LaNiO₃ in I4/mcm by r²SCAN+U => calculated whole band gap of the insulating spin 2.51 eV
Tl₃Cu₂PdF₉ in P3̄m1 by r2SCAN => calculated whole band gap of the insulating spin 1.80 eV
NaSr₂TeO₆ in P2₁/c by r2SCAN => calculated whole band gap of the insulating spin 4.39 eV
Mn₅Se₈ in F4̄3m by r2SCAN => calculated whole band gap of the insulating spin 1.46 eV
CsCl-type EuSe by r²SCAN+rVV10 => calculated whole band gap of the insulating spin 1.82 eV
Rb3AlF7 in P4/mbm by r2SCAN => calculated whole band gap of the insulating spin 8.18 eV
Na3Mn2NpS6 in C2/m by r2SCAN => calculated whole band gap of the insulating spin 2.66 eV
CuTi(PO₄)₂ in P1 by r2SCAN => calculated whole band gap of the insulating spin 2.52 eV
NdCu₃Ru₄O₁₂ in Im3̄ by r2SCAN (remark: 4f levels left out) => calculated whole band gap of the insulating spin 0.55 eV
Pu₃O₄Te in P4/mmm by r2SCAN => calculated whole band gap of the insulating spin 2.36 eV
Cs₇Np₃O₆Cl₁₂ in I4̄3d by r²SCAN+U => calculated whole band gap of the insulating spin 3.27 eV
Li2CeUS4 in P2/m by r2SCAN => calculated whole band gap of the insulating spin 2.87 eV
Li₃Ca₂PtO₆ in C2/m by r2SCAN => calculated whole band gap of the insulating spin 2.86 eV
Ni5CrO4(BO3)2 in Pmc21 by r²SCAN+U => calculated whole band gap of the insulating spin 2.78 eV
Cu₄CrS₄ in I4̄2m by r2SCAN => calculated whole band gap of the insulating spin 1.62 eV
Ce6TaO12 in R-3 by r²SCAN+U => calculated whole band gap of the insulating spin 4.48 eV
Eu2TaN3 in Cmc21 by r2SCAN => calculated whole band gap of the insulating spin 2.91 eV
CuNiCrO₄ in Imma by r²SCAN+U => calculated whole band gap of the insulating spin 3.70 eV
Cs₃CeNp₃S₈ in R3̄m by r²SCAN+rVV10 => calculated whole band gap of the insulating spin 2.94 eV
Cu₆CoF₁₂ in P1̄ by r²SCAN+U => calculated whole band gap of the insulating spin 2.90 eV
K₃PaTi₂Te₆ in C2/m by r²SCAN+rVV10 => calculated whole band gap of the insulating spin 1.59 eV